Computed values

r²SCAN gives an O atom (bonded to 4 Zn; 3.40 Å from the defect) at an O vacancy holding one H (charge -1; as H on metal; the missing O was bonded to 2 In and 2 Zn; nearest metals In at 2.2 Å, In at 2.3 Å, Zn at 2.4 Å, Ga at 2.9 Å and Zn at 3.0 Å) in amorphous In-Ga-Zn oxide (In:Ga:Zn = 2:1:3) (remark: such values missed their lab check; a learned potential made the glass; it may ionize in a larger cell; metals trap two of the electrons, and in HSE06 such forms are almost never as stable as charge +1) a ¹⁷O C_Q of 2.51 MHz and a η_Q of 0.45. LAK on r²SCAN geometries predicts that an O atom (bonded to 3 Ga; 3.81 Å from the defect) at interstitial H (charge -1; as H on metal; nearest metals Zn at 1.7 Å, Ga at 1.7 Å, Ga at 3.2 Å, Ga at 3.3 Å and Ga at 3.4 Å) in a-GaZnO (Ga:Zn = 2:1) (remark: such values missed their lab check; a learned potential made the glass; usually not the lowest form at this charge; includes a lasting rearrangement of the glass) has a ¹⁷O C_Q of 6.39 MHz. HSE06 on r²SCAN geometries predicts that an O atom (bonded to 1 In and 2 Ga at 1.86 to 2.09 Å) in a-InGaO (In:Ga = 1:5) (undefected host, quenched structure no. 4) (remark: such values missed their lab check; a learned potential made the glass) has a ¹⁷O C_Q of 5.36 MHz. r²SCAN predicts that an O atom (bonded to 2 Ga and 1 Zn; 2.92 Å from the defect) at an O vacancy holding one H (charge -1; as H on metal; the missing O was bonded to 3 Ga; nearest metals Ga at 1.9 Å, Ga at 2.0 Å, Ga at 2.5 Å, Ga at 2.9 Å and Zn at 3.0 Å) in amorphous Ga-Zn oxide (Ga:Zn = 5:1) (remark: such values missed their lab check; a learned potential made the glass; metals trap two of the electrons; includes a lasting rearrangement of the glass) has a ¹⁷O C_Q of 3.05 MHz and a η_Q of 0.68. HSE06 on r²SCAN geometries gives an O atom (bonded to 2 In and 1 Ga; 2.75 Å from the defect) at an O vacancy (charge +2; the missing O was bonded to 1 In and 2 Ga; nearest metals Ga at 1.7 Å, In at 2.4 Å, Ga at 2.9 Å, Ga at 3.0 Å and In at 3.4 Å) in amorphous indium gallium zinc oxide with an atomic ratio of In:Ga:Zn = 3:2:1 (remark: such values missed their lab check; a learned potential made the glass; includes a lasting rearrangement of the glass; the sign means little, as η is near 1) a ¹⁷O C_Q of 3.17 MHz. HSE06 on r²SCAN geometries gives an O atom (bonded to 1 In and 2 Ga; 3.38 Å from the defect) at an O vacancy (charge +2; the missing O was bonded to 3 In and 1 Ga; nearest metals In at 2.4 Å, Ga at 2.5 Å, In at 2.5 Å, In at 2.6 Å and Ga at 3.3 Å) in a-InGaO (In:Ga = 2:1) (remark: such values missed their lab check; a learned potential made the glass; includes a lasting rearrangement of the glass) a ¹⁷O C_Q of 6.31 MHz. r²SCAN predicts that an O atom (bonded to 1 In, 1 Ga and 1 Zn; 3.83 Å from the defect) at an O vacancy (charge 0; the missing O was bonded to 2 In and 1 Ga; nearest metals Ga at 1.5 Å, In at 1.7 Å, In at 2.5 Å, Ga at 2.8 Å and Zn at 3.1 Å) in amorphous indium gallium zinc oxide with an atomic ratio of In:Ga:Zn = 2:3:1 (remark: such values missed their lab check; a learned potential made the glass) has a ¹⁷O C_Q of -5.36 MHz and a η_Q of 0.84. LAK on r²SCAN geometries gives an O atom (bonded to 3 Ga; 2.91 Å from the defect) at interstitial H (charge -1; as a hydroxyl; nearest metals Ga at 2.3 Å, Ga at 2.6 Å, In at 2.6 Å, Ga at 2.7 Å and In at 2.7 Å) in a-InGaO (In:Ga = 1:1) (remark: such values missed their lab check; a learned potential made the glass; metals trap two of the electrons, and in HSE06 such forms are almost never as stable as charge +1; includes a lasting rearrangement of the glass) a ¹⁷O C_Q of 5.19 MHz. HSE06 on r²SCAN geometries gives an O atom (bonded to 1 In, 1 Ga and 2 Zn at 1.88 to 2.29 Å) in amorphous In-Ga-Zn oxide (In:Ga:Zn = 1:4:1) (defect-free, quenched sample 3) (remark: such values missed their lab check; a learned potential made the glass) a ¹⁷O C_Q of 2.73 MHz. LAK on r²SCAN geometries gives an O atom (bonded to 2 In and 1 Ga; 3.16 Å from the defect) at an O vacancy holding one H (charge +1; as H on metal; the missing O was bonded to 2 In and 2 Zn; nearest metals Zn at 1.9 Å, Zn at 1.9 Å, In at 2.1 Å, In at 2.5 Å and Zn at 3.7 Å) in amorphous indium gallium zinc oxide with an atomic ratio of In:Ga:Zn = 3:1:1 (remark: such values missed their lab check; a learned potential made the glass) a ¹⁷O C_Q of 3.58 MHz. LAK on r²SCAN geometries gives an O atom (bonded to 2 Ga and 1 Zn; to 1 In, 2 Ga and 1 Zn without the defect; 2.86 Å from the defect) at an O vacancy (charge +2; the missing O was bonded to 1 In, 1 Ga and 1 Zn; nearest metals Ga at 2.4 Å, In at 2.5 Å, Zn at 2.6 Å, Ga at 2.8 Å and Zn at 3.3 Å) in amorphous InGaZnO4 of low density (5.24 g/cm³) (remark: such values missed their lab check; a learned potential made the glass) a ¹⁷O C_Q of -3.08 MHz. HSE06 on r²SCAN geometries gives an O atom (bonded to 1 Ga and 3 Zn at 1.97 to 2.08 Å) in a-GaZnO (Ga:Zn = 1:2) (undefected host, quenched structure no. 3) (remark: such values missed their lab check; a learned potential made the glass) a ¹⁷O C_Q of 2.52 MHz. HSE06 on r²SCAN geometries predicts that an O atom (bonded to 3 In and 1 Zn at 1.97 to 2.23 Å) in a-InZnO (In:Zn = 2:1) (undefected host, quenched structure no. 3) (remark: such values missed their lab check; a learned potential made the glass; the sign means little, as η is near 1) has a ¹⁷O C_Q of 2.38 MHz. LAK on r²SCAN geometries predicts that an O atom (bonded to 2 In, 1 Ga and 1 Zn; 2.71 Å from the defect) at interstitial H (charge +1; as a hydroxyl; nearest metals Zn at 2.4 Å, In at 2.5 Å, Zn at 2.7 Å, In at 2.8 Å and Ga at 2.8 Å) in amorphous In-Ga-Zn oxide (In:Ga:Zn = 3:1:2) (remark: such values missed their lab check; a learned potential made the glass) has a ¹⁷O C_Q of 3.03 MHz. r²SCAN predicts that an O atom (bonded to 2 In and 2 Zn at 1.90 to 2.33 Å) in amorphous indium gallium zinc oxide with an atomic ratio of In:Ga:Zn = 1:3:6 (undefected host, quenched structure no. 8) (remark: such values missed their lab check; a learned potential made the glass) has a ¹⁷O C_Q of -2.89 MHz and a η_Q of 0.62. LAK on r²SCAN geometries gives an O atom (bonded to 3 Ga; 3.03 Å from the defect) at interstitial H (charge -1; as H on metal; nearest metals Ga at 1.5 Å, Ga at 2.5 Å, Ga at 2.8 Å, Ga at 3.0 Å and Ga at 3.2 Å) in amorphous Ga2O3 (remark: such values missed their lab check; a learned potential made the glass; usually not the lowest form at this charge; includes a lasting rearrangement of the glass) a ¹⁷O C_Q of 6.18 MHz.